Simulation summary

compound & space group & case & measured & functional & result \\
\hline
Ti₂Ta₅Hf intermetallic & I4/mmm, #139 & - & - & GGA-PBEsol & crystallographic density D_x 13.83 g/cm3; avg. NN distance r_NN 2.843 Å; a-axis length 6.558 Å; unit-cell edge length c 6.581 Å; mean Hf-site bond distance (CN = 8) 2.843 Å \\
lead aluminum tantalum oxide Pb₂AlTaO₆ & Fm3̄m, #225 & ε_biax = -3% in the (001) plane & - & HSE06 & crystallographic density D_x 10.19 g/cm3; avg. NN distance r_NN 2.061 Å; minimum first-shell coordination distance d_min of O 1.850 Å; largest O–ligand distance in the first coordination shell 2.033 Å; relative change in the (001) interplanar spacing 3.330 % \\
SeTe₂Zr & P2₁/m, #11 & - & - & r2SCAN+D3(BJ) & crystallographic density D_x 6.429 g/cm3; avg. NN distance r_NN 2.738 Å; a-axis length 5.661 Å; b 3.897 Å; unit-cell edge length c 10.11 Å; conventional unit-cell parameter β 99.88 degrees \\
cesium rubidium nickel oxide CsRb₃Ni₂O₄ & Amm2, #38 & - & - & HSE06 & crystallographic density D_x 3.915 g/cm3; avg. NN distance r_NN 2.178 Å; a-axis length 6.025 Å; b 6.036 Å; unit-cell edge length c 13.31 Å; mean bond length at the Cs site for 5-fold coordination 3.021 Å \\
gold palladium antimonide AuPdSb & F4̄3m, #216 & - & - & r²SCAN & crystallographic density D_x 11.02 g/cm3; avg. NN distance r_NN 2.750 Å; a-axis length 6.351 Å; mean Pd-site bond distance (CN = 4) 2.750 Å \\
AlGa₃P₂Sb₂ & Pm, #6 & - & - & HSE06 & crystallographic density D_x 4.605 g/cm3; avg. NN distance r_NN 2.447 Å; a-axis length 6.737 Å; b 4.090 Å; unit-cell edge length c 7.089 Å; conventional unit-cell parameter β 90.07 degrees \\
thallium cadmium lead bromide Tl₂CdPbBr₆ & R3, #146 & - & - & r²SCAN & crystallographic density D_x 5.660 g/cm3; avg. NN distance r_NN 2.915 Å; a-axis length 7.928 Å; unit-cell edge length c 19.53 Å; mean Cd-site bond distance (CN = 6) 2.786 Å \\
KN3 & R-3m & - & KN3 (I4/mcm): density = 2.04 g/cm³ (293 K) & HSE06 & crystallographic density D_x 1.612 g/cm3; avg. NN distance r_NN 1.600 Å; a-axis length 4.222 Å; unit-cell edge length c 16.24 Å; mean K-site bond distance (CN = 6) 2.879 Å \\
Ir3Ru & P4/mmm & - & - & r²SCAN & crystallographic density D_x 20.06 g/cm3; avg. NN distance r_NN 2.694 Å; a-axis length 2.707 Å; unit-cell edge length c 7.659 Å; mean Ru-site bond distance (CN = 12) 2.695 Å \\
B₄NP₂Sb & P4̄m2, #115 & - & - & r²SCAN & crystallographic density D_x 4.323 g/cm3; avg. NN distance r_NN 1.915 Å; a-axis length 3.201 Å; unit-cell edge length c 9.035 Å; mean N-site bond distance (CN = 4) 1.812 Å \\
titanium mercury iodide Ti₂HgI₄ & C2/m, #12 & - & - & r²SCAN & crystallographic density D_x 5.359 g/cm3; avg. NN distance r_NN 2.928 Å; a-axis length 19.95 Å; b 3.740 Å; unit-cell edge length c 6.680 Å; conventional unit-cell parameter β 91.45 degrees \\
mercury tungsten molybdenum nitride Hg₂WMoN₄ & P6̄m2, #187 & - & - & r²SCAN & crystallographic density D_x 11.74 g/cm3; avg. NN distance r_NN 2.261 Å; a-axis length 2.957 Å; unit-cell edge length c 13.77 Å; mean Hg-site bond distance (CN = 6) 2.841 Å \\
Ir2Cu2Rh & C2/m & - & - & r²SCAN & crystallographic density D_x 15.41 g/cm3; avg. NN distance r_NN 2.613 Å; a-axis length 4.647 Å; b 2.683 Å; unit-cell edge length c 10.73 Å; conventional unit-cell parameter β 98.31 degrees \\
tungsten ruthenium nitride W₃RuN₄ & P3̄m1, #164 & - & - & GGA-PBEsol & crystallographic density D_x 14.81 g/cm3; avg. NN distance r_NN 2.138 Å; a-axis length 2.840 Å; unit-cell edge length c 11.37 Å; mean W-site bond distance (CN = 6) 2.150 Å \\
AlGa₃N₃Sb & R3m, #160 & - & - & r²SCAN & crystallographic density D_x 5.466 g/cm3; avg. NN distance r_NN 2.036 Å; a-axis length 3.149 Å; unit-cell edge length c 42.46 Å; mean N-site bond distance (CN = 4) 1.937 Å \\
silver cadmium thorium telluride Ag₂CdThTe₄ & P2/m, #10 & - & - & r²SCAN & crystallographic density D_x 7.514 g/cm3; avg. NN distance r_NN 2.934 Å; a-axis length 7.333 Å; b 4.449 Å; unit-cell edge length c 7.629 Å; conventional unit-cell parameter β 108.1 degrees \\